DFT results

Formula & Space group & Case & Functional & Remark & Result \\
\hline
Sn2Ge2SSe7 & #6 & boron incorporated on the germanium sublattice (B_Ge) (next to 2 S and 4 Se), 1/4 substitution & r²SCAN+D3(BJ) & - & substitution energy E_sub 0.99 eV \\
Bi2STeI2 & - & sheet & HSEsol & doubtful & EA 4.73 eV \\
RuPdGa2 & P4/mmm & (110) surface, 6.5 Å film & mBEEF & - & average DOS within approximately ±0.2 eV of the Fermi level 0.448 states/eV per atom \\
ordered InP0.4As0.6 & #5 & (100) surface, film 9.5 angstroms in thickness & r2SCAN meta-GGA & - & surface energy 0.90 J/m² \\
VPd2Cu & #123 & - & SevenNet-0 (machine-learned potential) & - & min. optical phonon freq. at Γ (imag. as negative) 78.77 cm-1 \\
2H-TaS2 & P63/mmc & As substituting for Ta, 1 in 8 & r²SCAN+D3(BJ) & - & lattice parameter along the a axis 3.348 Å; lattice parameter c 12.12 Å; doped-site bond distance d_avg, averaged over the 6 nearest neighbours 2.540 Å; change in average atomic volume 2.024 % \\
HfMoGe & #62 & (100) surface, film 3.5 angstroms in thickness & DFT (PBEsol) & - & average DOS within approximately ±0.2 eV of the Fermi level 1.012 states/eV per atom \\
Sc4Au3In & R-3m & (11-20) surface, 7.2 Å film & r2SCAN meta-GGA & - & average DOS within approximately ±0.2 eV of the Fermi level 0.743 states/eV per atom \\
chalcopyrite ZnSnN2 & I-42d & (110) surface, 6.7 Å film & DFT (PBEsol) & - & surface energy 1.59 J/m² \\
NbCoB2 & #62 & (010) surface, film 6.3 angstroms in thickness & r2SCAN meta-GGA & - & surface energy 3.35 J/m² \\
Mg2SnSiN4 & #82 & antimony incorporated on the silicon sublattice (Sb_Si), -1.5% (001) epitaxial strain, dopant fraction 1/4 & vdW-DF3-opt1 & - & substitution energy E_sub 5.47 eV \\
YRuZn2 & #139 & gallium incorporated on the zinc sublattice (Ga_Zn), 1/16 substitution & HSE06 hybrid DFT & - & average DOS within approximately ±0.4 eV of the Fermi level 0.284 states/eV per atom \\